r2SCAN+rVV10 run on SH adsorbed on α-cristobalite SiO2(101) with 4.9 single silanols per nm², coverage 0.61 per nm², intact finished: closest H···O hydrogen-bonding contact, adsorbate S-H as donor = 2.14 Å, largest change in S-H bond length on adsorption = 0.008 Å